Computed values

- alpha-cristobalite SiO2 (101) surface carrying 4.9 × 10¹⁴ single silanols/cm², band of the C-C stretch of CH bonded to two C and Hf (the lower in wavenumber of 2 such; 2 modes per cell) at the reacting site after the step O-H* + HfCp2Cl2 → O-Hf(C5H5)2Cl* + HCl, 1.6 nm² cell: DFT-PBEsol (remark: the product may have lower forms) mean bond distance of the stretching bonds 1.418 Å
- Mo [Im-3m], Cl_Mo-O_i pair, 108-site supercell: PBEsol on rescaled r2SCAN geometries (remark: not checked against measurements; the interaction reaches far, so further shells and periodic images may matter) maximum binding energy among the configurations examined (attraction positive) 1.924 eV
- Sb2Te3 [R-3m], tetradymite structure, in tension along [0001], other stresses relaxed: r2SCAN+rVV10 [2-1-10] lateral strain at a longitudinal tensile strain of 12.5% -1.0 %, [2-1-10] lateral strain at a longitudinal tensile strain of 15% -1.0 %
- fluorinated (-111) surface of monoclinic ZrO2 with 18.0 F atoms per nm², reaction Zr(OH)4* → Zr vacancy + Zr(OH)4(g) at a top Zr atom (originally bonded to 6 F; already out on the surface, 6.4 Å from its lattice site), in a rebuilt form of the surface, 1.33 nm² cell: rev-vdW-DF2//r2SCAN+rVV10 (remark: not checked against measurements; a state may be metastable; the surface has many rebuilt forms, and lower ones may exist; the surface is metastable, as it has a lower form) etch product desorption energy 3.29 eV
- amorphous In-Ga-Zn oxide (In:Ga:Zn = 1:3:2), O atom (bonded to 1 In, 1 Ga and 2 Zn; 3.55 Å from the defect) at interstitial H (charge -1; as a hydroxyl; nearest metals Ga at 2.4 Å, Zn at 2.5 Å, In at 2.6 Å, Zn at 2.8 Å and Zn at 2.8 Å): LAK on r2SCAN geometries (remark: such values missed their lab check; a learned potential made the glass; metals trap two of the electrons, and in HSE06 such forms are almost never as stable as charge +1) ¹⁷O C_Q -2.21 MHz
- the aqueous equilibrium [Hf(OH)4(H2O)2] + C8H6O4 ⇌ [Hf(C8H4O4)(OH)2(H2O)3] + H2O, ligand, in any protonation state: phthalate: ωB97M-V/SMD//B3LYP-D4 with no outer waters (remark: not checked against measurements, and ωB97M-V/SMD's mean absolute error on binding constants is 9.3 log units) decimal logarithm of the equilibrium constant K at 25 °C 7.8, ΔG° of reaction at 25 °C -44.5 kJ mol⁻¹
- non-crystalline Ga-Zn oxide of metal composition Ga:Zn = 1:1, metal atom (of those within 4 Å) whose 1s level changes most at an O vacancy (charge +2): DFT-r2SCAN (remark: such values missed their lab check; a learned potential made the glass; some sites include a lasting rearrangement of the glass) mean absolute ⁷¹Ga quadrupolar coupling constant C_Q over 9 sites where that atom is Ga 36.1 MHz, minimum magnitude of C_Q(⁷¹Ga) over 9 such Ga sites 17.3 MHz, maximum magnitude of C_Q(⁷¹Ga) over 9 such Ga sites 61.0 MHz, 1σ width of the distribution of ⁷¹Ga quadrupolar coupling magnitudes C_Q over 9 sites where that atom is gallium 18.0 MHz
- gas-phase ion-pair formation e⁻ + MoCl5(OSiMe3) → MoCl4(OSiMe3)⁺ + Cl⁻ + e⁻: r2SCAN-D4//ωB97X-D3(BJ) (remark: not checked against measurements) thermochemical threshold at 0 K 6.32 eV
- a-SiOCN containing 11 at.% H (Si40O40N18C10H14 cell), reaction Si-C + CH3OH → Si-OCH3 + H-C of one molecule with one Si-C bond, at one 1.98 Å bond picked for a low transition state and for a low product, with the attacked Si bonded to 2 O, 1 N and 1 C, and the leaving C to 2 H and 2 Si at angles of 97°, 109° and 140° to the bond, at the transition state: r2SCAN+rVV10 (remark: the glass is a bond-switching model) imaginary frequency (rest of the glass fixed) 141 1/cm, d(Si–C) between the attacked and leaving atoms 2.40 Å, distance between the attacked Si and the O of the molecule 1.84 Å, O(molecule)–H(transferred) distance 1.00 Å, distance between the leaving C and the transferred H 2.01 Å
- aqueous scission of the silicon–germanium bond in SiH2(GeH3)-GeH3 (a molecular model for SiGe) by HF in the presence of H3O⁺, 3 further explicit waters, etchant at 1 mol/L, its parts already together, associative path: ωB97M-V/SMD//B3LYP-D4 (remark: this method missed its lab check) electronic energy of the pre-reaction complex with respect to the separated reactants -24.2 kJ mol⁻¹, electronic energy change from the separated reactants to the first intermediate (adduct) 40.9 kJ mol⁻¹, E_elec rel. to isolated reactants (2nd intermediate, bond broken, new group on centre) 63.1 kJ mol⁻¹, E_rel of TS3 (2 H transfers, electronic energy, zero at isolated reactants) 71.1 kJ mol⁻¹, electronic energy of the product complex relative to the isolated reactants -90.4 kJ mol⁻¹
- γ-InSe (R3m) with 6.25 at.% of the In sublattice occupied by Cd (1.1×10^21 cm^-3), bulk layered crystal, periodic array of neutral dopants, site beside 3 Se and 1 In (in its layer's lower half, along z), at the undoped r2SCAN+rVV10 lattice, site symmetry 3m, no spin-orbit coupling: TASK on r2SCAN+rVV10 geometries (remark: not checked against measurements; another form is close in energy, and other methods may prefer it) free-hole density normalized to the dopant density (p/N_dop) 1
- clean monoclinic ZrO2(-111) surface, surface O atom (bonded to 3 Zr, and to Si of the adsorbate; 0.4 Å below the adsorbate-free surface's top heavy atom) beside intact adsorbed Si(OEt)4, coverage 0.75 per nm²: r2SCAN+rVV10 shortest O–Zr bond length 2.27 Å, d_max(O–Zr) 2.33 Å, O–Si(ads) bond length 1.74 Å
- HBr-modified a-HfO2 (7.5 HBr per nm² added to the bare surface), recoil ejection of HfBr3 from the surface, kick along the outward normal to the group HfBr3 as a whole, which has 2 Hf-Br and 1 Hf-O bonds to the surface and whose Hf lies 1.29 Å below the highest atom, 1.19 nm² cell at 0 K, one trajectory after a recoil of 3.584 eV, the departing fragment being the kicked atoms with any ligands that hung on them, less any that have broken away: r2SCAN molecular dynamics (remark: may be off, as the trajectory didn't conserve energy well; a learned potential made the glass) normal kinetic energy of the departing fragment at 41.8 fs 2.67 eV, normal kinetic energy of the departing fragment at 91.3 fs 1.81 eV, normal kinetic energy of the departing fragment at 154.3 fs 1.10 eV, normal kinetic energy of the departing fragment at 235.3 fs 0.63 eV, normal kinetic energy of the departing fragment at 329.8 fs 0.54 eV, normal kinetic energy of the departing fragment at 424.3 fs 0.54 eV
- reaction Ir(cod)(Cp)* → Ir(cod)* + (Cp)* on Ir(100), cod: 1,5-cyclooctadiene: r2SCAN+rVV10//rev-vdW-DF2 (remark: the same calculation in rev-vdW-DF2 missed its lab check; DFT didn't follow the whole path) E_a from the adsorbed reactant 0.21 eV, TS energy vs. gas-phase reactant -1.99 eV
- interstitial Ti atom close to the interface between SiO2 and Si(001) (model no. 2), 1.0 Å into the Si from interface 1, bonded to 3 O + 1 Si at charge +2, bonded to 3 O + 1 Si at charge -1: DFT-r2SCAN (remark: one site in one model; one charge is only metastable; not converged with the cell's size) E_t − E_v (+2/+1), Si -0.82 eV
- Pd substituting for one Mo atom at a depth of 2.4 Å in Si-terminated Mo3Si(110): rev-vdW-DF2 (remark: this method missed its lab check on pure metals) substitution energy of Pd for Mo relative to bulk Pd and bulk Mo 0.87 eV, E_seg (vs. equivalent site 4.1 Å deep, negative when this site is preferred) -0.38 eV